Calculated properties

Formula  Space group  Theory  Formation energy per atom [eV per atom]
Nb3O10Tc  I4/mmm  r²SCAN  -2.54